DFT results

We ran mBEEF on Cu6Ba2P3 in P-62m, #189 and found that its density of states within about 0.4 eV of the Fermi level is 0.199 states/eV per atom.
We ran r2SCAN+rVV10 on the Fe_Ga defect in 2H β-GaSe (1-in-16 replacement) and found that its substitution energy is 1.79 eV.
When Mg2Ga2Al3 in C2/m is calculated with PET-MAD-S 1.6 (machine-learned potential), the formation energy is -0.05 eV per atom.
We ran GGA-PBEsol on Ga3PSb2 in R3, #146 and found that its calculated gap between filled and empty levels is 0.000 eV.
When NaO3 (110) in Imm2, #44 (t_film = 13.4 Å) is calculated with HISS, the work function is 5.25 eV.
When Te substituting for Al in Al2O3 in Pbcn (12.5% Te) is calculated with HSE06, the calculated widest gap near the Fermi level is 1.917 eV, the calculated gap between filled and empty levels is 0.939 eV and the net spin moment of the cell is 1 μB. Experiment gives undoped Al2O3 (phase not stated) a band gap of 8.8 eV.
We ran HSEsol on Ni3PtCo2 in Amm2, #38 and found that its calculated band gap is 0.00 eV.
We ran HSE06 on NbTaCs6Po8 in P-43m, #215 and found that its calculated band gap is 1.82 eV.
We ran PBEsol+SOC on a (100)-oriented film of SnTe5 (thickness of about 11 Å, with substitution of the outermost Te by Se) and found that its work function is 5.48 eV.
When BiO2 (001) in C2/c, #15 (t_film = 14.6 Å) is calculated with SevenNet-0 (machine-learned potential), the surface energy is 0.82 J/m².
When In4Pd5Zr (110) in P4/mmm, #123 (t_film = 9.4 Å) is calculated with PET-OMat-S (machine-learned potential), the surface energy is 0.82 J/m².
We ran r²SCAN on Al2GaSc3N6 in Pm, #6 and found that its lattice constant a is 5.287 Å, its lattice constant b is 3.055 Å and its lattice constant c is 7.486 Å.
We ran r²SCAN on Cd2GeSe4 (101) in I-42m, #121 (t_film = 10.5 Å) and found that its surface energy is 0.28 J/m².
We ran r²SCAN on the Lu_Sc defect (site 1 of 3) in Au4RuSc5 in P4/mmm, #123 (dopant: Lu, 5%) (remark: doubtful: the k-mesh, or the interpolation on it, may be too coarse) and found that its density of states within about 0.4 eV of the Fermi level is 0.622 states/eV per atom.
When Sn4Rh (110) in I41/acd, #142 (t_film = 8.9 Å) is calculated with GGA-PBEsol, the density of states within about 0.2 eV of the Fermi level is 0.405 states/eV per atom.
When GaRuCrV (110) in F-43m, #216 (t_film = 4.2 Å) is calculated with GGA-PBEsol (remark: doubtful), the mean distance to the nearest neighbour is 2.405 Å, the distance between the film's outermost nuclei is 2.671 Å and the shortest distance between two atoms is 2.342 Å.